Calculations on theta-Al2O3 in C2/m with LMBJ yield a theoretical band gap of 6.8 eV. Experiment gives it a band gap of 7.4 eV (θ).